According to DFT-PBEsol, Ag substituting for Pt (next to 12 Pt) in Pt7Pd (Fm-3m) (1 in 28) has a substitution energy E_sub of 0.3 eV. At the DFT (r2SCAN) level, Ge incorporated on the Nb sublattice (Ge_Nb) in fergusonite LaNbO4 (C2/c) (1 in 4) shows a substitution energy E_sub of 6.4 eV. According to DFT (r2SCAN), Se incorporated on the N sublattice (Se_N) in Al6C3N2 (R-3m) (1 in 8) has a substitution energy E_sub of 3.4 eV. At the DFT (r2SCAN) level, Co incorporated on the Sc sublattice (Co_Sc) in Sc2C (P-3m1) (1 in 18) shows a substitution energy E_sub of 1.9 eV. According to AM05, Cd incorporated on the Al sublattice (Cd_Al) in YAlGeO5 (Pbam) (1 in 4) (remark: doubtful: it includes the strain energy of another functional's geometry) has a substitution energy E_sub of 8.1 eV. According to DFT (LDA), P incorporated on the Te sublattice (P_Te) (site 1 of 2) in CsRbAg2ZrTe4 (P2) (1 in 16) (remark: doubtful: it includes the strain energy of another functional's geometry) has a substitution energy E_sub of 1.6 eV. At the PET-OMat-S (machine-learned potential) level, Sb incorporated on the Sn sublattice (Sb_Sn) in Nb5Sn (C2/m) (1 in 4) shows a substitution energy E_sub of -0.1 eV. At the SevenNet-l3i5+D3(BJ) (machine-learned potential) level, Rb incorporated on the K sublattice in K2 Na2 O4 Th1 (#12) (site fraction 1/6) shows a substitution energy E_sub of 0.2 eV. At the hybrid DFT (HSE06) level, Hg incorporated on the In sublattice (Hg_In) in NbMn4In (F-43m) (1 in 4) (remark: doubtful: it includes the strain energy of another functional's geometry) shows a substitution energy E_sub of 0.1 eV. According to PET-OMAD-S (machine-learned potential), Cs substituting for Ba in Ba2HfTaO6 (Fm-3m) (1 in 8) has a substitution energy E_sub of 1.1 eV. According to DFT (r2SCAN), Se substituting for Te (site 1 of 2) in Zn4STe3 (Amm2) (1 in 12) has a substitution energy E_sub of -0.6 eV. According to DFT (LDA), Na incorporated on the Au sublattice (Na_Au) in A15 Ta3Au (Pm-3n) (1 in 8) (remark: doubtful: it includes the strain energy of another functional's geometry) has a substitution energy E_sub of 3.8 eV.